DFT results

Formula & System & Functional & Remark & Shift of the intensity-weighted mean energy of the oxygen K-edge absorption from the same atom's defect-free value, averaged across 37 sites [eV] & Shift in the center of gravity of the O K-edge absorption spectrum relative to the same atom in the defect-free structure, lowest value among 37 sites [eV] & Shift in the center of gravity of the O K-edge absorption spectrum relative to the same atom in the defect-free structure, highest value among 37 sites [eV] & Site-to-site variation in the centroid shift of the oxygen K-edge absorption spectrum (1σ, 37 sites) [eV] & Mean O K-edge XAS centroid shift for the 7 sites bonded to 1 Ga and 2 Zn, relative to the same atom in the defect-free structure [eV] & Average defect-induced shift in the spectral centroid of the O K edge, same atom with and without the defect, for the 6 absorbing sites bonded to 2 In [eV] \\
\hline
low-density amorphous structure of InGaZnO$_{4}$ at 5.53 grams per cubic centimetre & hydroxyl's O at interstitial H (charge +1) & LAK with a full core hole on r²SCAN geometries & such values missed their lab check; a learned potential made the glass; some sites aren't minima in HSE06; some sites include a lasting rearrangement of the glass & 0.88 & 0.45 & 1.33 & 0.21 & 0.73 & 0.92 \\